First-principles data

1. the Al vacancy on Al-terminated D022 Al3Nb(001), ideal cut, lowest-energy termination: r2SCAN + transition-state theory with r2SCAN vibrations (remark: this method missed its lab check on pure metals' adatoms; uses lower magnetic states in which it wasn't relaxed; this ideal face wouldn't be stable in equilibrium) log10 of the defect's own diffusion coefficient in cm²/s at 300 °C -6.0
2. amorphous In-Zn-O with In:Zn = 1:2, O atom (neighbours Zn at 1.93 Å (which has 4 O), Zn at 1.96 Å (4 O), In at 2.05 Å (4 O); 3.01 Å from the defect) with the most spin in its sphere at an O vacancy (charge +1; the missing O was bonded to 1 In and 2 Zn; nearest metals Zn at 1.9 Å, Zn at 1.9 Å, In at 2.1 Å, Zn at 3.3 Å and Zn at 3.4 Å): r2SCAN (remark: not checked against measurements; a learned potential made the glass; this form is never the stable one in HSE06) isotropic ¹⁷O hyperfine coupling -52.4 MHz, principal ¹⁷O hyperfine value (smallest in size) -37.5 MHz, principal ¹⁷O hyperfine value (middle in size) -38.0 MHz, principal ¹⁷O hyperfine value (largest in size) -81.5 MHz
3. reaction [Pb(H2O)6]²⁺ + C6H5N3 ⇌ [Pb(C6H5N3)(H2O)4]²⁺ + 2 H2O in aqueous solution, ligand, in any protonation state: benzotriazole: PBE0-D3(BJ)/SMD//B3LYP-D4 with 12 explicit outer waters (remark: the same calculation in ωB97M-V/SMD missed its lab check; the method's mean absolute error on like measurements is 2.2 log units) log10 of the binding constant at 25 °C 0.6
4. elementary step SiHOC(CH3)(CHC(CH3)(O))(ads) → acac(ads) + SiH(ads) on the Ru(10-11) surface, acac: acetylacetonate: optB88-vdW//rev-vdW-DF2 (remark: not checked against measurements) reaction energy (each species adsorbed separately) -0.84 eV